{"compound": "In2AuCoSb2", "space_group": "R-3m", "system": "(11-20) slab, film thickness 8.9 Å", "method": "TM", "remark": "doubtful: it includes the strain energy of another functional's geometry", "surface energy γ [J/m^2]": 0.91}
{"compound": "RhZn2Ga", "space_group": "P6_3/mmc", "system": "(11-20) slab, film thickness 10.4 Å", "method": "DFT-r2SCAN", "surface energy γ [J/m^2]": 1.26}
{"compound": "MgRuIn2", "space_group": "Cmcm", "system": "(0 1 0) slab, film thickness 10.5 Å", "method": "r²SCAN+rVV10", "remark": "doubtful: it includes the strain energy of another functional's geometry", "surface energy γ [J/m^2]": 0.94}
{"compound": "InScO3", "space_group": "R3m", "system": "(11-20) slab, film thickness 5.1 Å", "method": "DFT-PBEsol", "surface energy γ [J/m^2]": 1.26}
{"compound": "NbAu", "space_group": "P4/mmm", "system": "(110) surface, 12.0 Å film", "method": "DFT-r2SCAN", "surface energy γ [J/m^2]": 1.86}
{"compound": "perovskite SrIrO3", "space_group": "Pnma", "system": "(0 0 1) slab, film thickness 11.0 Å", "method": "DFT (LDA)", "remark": "doubtful: it includes the strain energy of another functional's geometry", "surface energy γ [J/m^2]": 1.61}
{"compound": "Ta3AsP2", "space_group": "P-6m2", "system": "(11-20) surface, 6.6 Å film", "method": "HISS", "remark": "doubtful: it includes the strain energy of another functional's geometry", "surface energy γ [J/m^2]": 2.61}
{"compound": "B19′ TiPd", "system": "(0 1 0) slab, film thickness 9.0 Å", "method": "DFT-HSE06", "remark": "doubtful: it includes the strain energy of another functional's geometry", "surface energy γ [J/m^2]": 1.92}